Computed values

Pb₂SiGeC₂ [No. 156] by HSE06 -> formation energy from the elements 0.86 eV/atom
silver titanium telluride (Ag₄TiTe₄) [No. 121] by r2SCAN -> formation energy from the elements -0.33 eV/atom
intermetallic BaCuSn [No. 187] by r2SCAN -> formation energy from the elements -0.44 eV/atom
Ba₂BN₂Br [No. 166] by SG4 -> formation energy from the elements -1.37 eV/atom
AcZn₂PAs₃N [No. 8] by r2SCAN -> formation energy from the elements -0.53 eV/atom
CdCN2 [R-3m] by PBEsol -> formation energy from the elements 0.06 eV/atom
bismuth indium selenide (Bi₃InSe₆) [No. 160] by rVV10 -> formation energy from the elements -0.40 eV/atom
intermetallic Hf₂CuNi [No. 38] by SevenNet-0 (machine-learned potential) -> formation energy from the elements -0.32 eV/atom